Computed values

SnGe4Se3Te2 [Cm, No. 8], neutral Sn on the Te site (Sn_Te) (3-fold site), 30-atom supercell, referenced to the pure elements by HSE (remark: doubtful: it includes the strain energy of another functional's geometry) -> formation energy 1.37 eV
Mo3S3SeTe2 [Cm, No. 8], atomically thin sheet, 2-layer by DFT-LDA (remark: doubtful) -> electron affinity 3.78 eV